Computed values

formula	theory	result
Al(C2H5) adsorbed on Al-terminated θ-CuAl2(001)	rev-vdW-DF2	shortest Al-Cu distance (adsorbate Al, surface Cu) 2.50 Å; shortest bond from adsorbate Al to surface Al 2.66 Å; Al–C bond distance in the adsorbate 2.00 Å; C–H bond distance in the adsorbate 1.10 Å; intramolecular C–C bond length of the adsorbed species 1.53 Å
AlH₃(N(CH₃)₃) on the (111) surface of copper	rev-vdW-DF2	shortest Al-Cu distance (adsorbate Al, surface Cu) 2.51 Å; shortest H-Cu distance (adsorbate H, surface Cu) 1.62 Å; Al–N bond distance in the adsorbate 2.10 Å; C–N bond distance in the adsorbate 1.48 Å; longest Al–H bond in the adsorbed species 1.76 Å